Computed values

Compound & Symmetry & System & Theory & Work function [eV] \\
\hline
MnNbP & Pnma & (100) surface, terminated by half a layer of P over Mn & r²SCAN & 4.36 \\